| Compound | Symmetry | Method | Result |
|---|---|---|---|
| hexagonal ScHfPt4Ga2 | P-6m2 | r²SCAN | ε′(633 nm) 3.7; dielectric loss factor ε″ at 633 nm wavelength 14 |
| cubic MgTiNiZn | F-43m | r²SCAN | Im ε_inter at ħω = 0.5 eV 37; Im ε_inter at ħω = 0.75 eV 79; Im ε_inter at ħω = 1 eV 49; Im ε_inter at ħω = 1.25 eV 24; Im ε_inter at ħω = 1.5 eV 19; Im ε_inter at ħω = 2 eV 18 |